crystal & space group & system & theory & volume [Å³/atom] \\
\hline
ordered In$_{0.5}$Ga$_{0.5}$Sb & Cm & - & PBEsol & 31.5 \\
MgMnPt$_{2}$ & Pmmm & under an applied pressure of 1.5 GPa & HSE12 & 15.3 \\
AlC$_{2}$Mo$_{4}$Zn & P$\bar{6}$m2 & - & HSE06 & 13.1 \\
CuKS & P6$_{3}$/mmc & - & LDA & 19.9 \\
AgBTe$_{2}$ & Cc & under an applied pressure of 4 GPa & PBEsol & 21.9 \\
Ru$_{2}$Si & Fm$\bar{3}$m & - & r2SCAN & 14.5 \\
Ge$_{2}$MgPdSr & I$\bar{4}$m2 & - & BLYP & 22.6 \\
Ba$_{3}$GeN & Pm$\bar{3}$m & - & PET-OMAD-S (machine-learned potential) & 31.7 \\
BiLaO$_{2}$Se & P2$_{1}$/m & - & PBEsol & 20.7 \\
HfMo$_{2}$Se$_{5}$Te & Cm & - & r2SCAN+rVV10 & 23.3 \\
Co$_{4}$FeMn & P6/mmm & uniaxial strain ∥ [0001]: +1.2% & MEAM (force field) & 11.4 \\
HfMoSi$_{4}$W$_{2}$ & Pm & - & r2SCAN & 14.8 \\
ordered InSb$_{0.5}$As$_{0.5}$ & P4/mmm & - & PET-OMAD-S (machine-learned potential) & 25.2 \\
Cs2KLaI6 & Fm-3m & - & r2SCAN & 54.4 \\
MgNiP & P6$_{3}$/mmc & - & MS-B86bl & 15.0 \\
BBr$_{2}$CsMgO$_{3}$Zn & R3 & - & vdW-DF-cx & 25.2 \\